Simulation summary

[HSE] Pb₃HgS₄ [P4/mmm]: atomic volume = 25 Å³ per atom
[r2SCAN+SOC] Co₂Sn₃Pb [Fmm2]: atomic volume = 19 Å³ per atom
[LDA] CdHg₂Zn₂O₅ [R3m] (remark: doubtful: it includes the strain energy of another functional's geometry): ΔEf = -1.0 eV/atom
[HSE] Ti2TaZrN4 [I4/mmm]: atomic volume = 10 Å³ per atom
[r²SCAN] rock-salt thorium mononitride: B0 = 187 GPa; vs observed: bulk modulus = 175 GPa (298 K)
[SCAN+rVV10] Li₂CuAsS₄ [I4̄2m]: computed Eg (direct) = 1.246 eV
[GGA-PBEsol] TaB [Cmcm], -0.75% uniaxial strain along [001] (remark: without LO-TO splitting): ω_max(Γ) = 638 cm^-1
[GGA-PBEsol] InVO4 [F-43m]: computed Eg (direct) = 3.751 eV
[PBEsol+DMFT] MgAl₂TiO₆ [R3]: highest long-lived on-site d-electron moment in the paramagnetic (PM) phase = 0.000 Bohr magnetons, largest unscreened (instantaneous) d-shell local moment = 1.156 Bohr magnetons
[HISS] CsKS [R3̄m], on the lattice of CsKSe: computed energy gap = 3.1 eV
[PET-MAD-S 1.6 (machine-learned potential)] NaHf₂N₃ [P3̄m1]: minimum optical phonon frequency ω_min at the Γ point (imaginary modes negative) = 69.56 cm^-1
[LAK] Ba₂MgSe₃ [Immm]: hole effective mass mh* harmonically averaged over directions = 0.615 m_e, median energy of optical excitations = 6.149 eV
[MS-PBEl] Mg₂Pd₃As [R3̄m]: ΔEf = -0.7 eV/atom
[vdW-DF2] Sc2Ni2Si [Immm]: N(E) within ~0.2 eV of EF = 0.861 states/eV per atom
[GGA-PBEsol] TaIrGe [F-43m] (remark: without LO-TO splitting): ω_max(Γ) = 210 cm^-1
[GGA-PBEsol] Mg₂YNi₂ [I4/mmm]: minimum optical phonon frequency ω_min at the Γ point (imaginary modes negative) = 107.4 cm^-1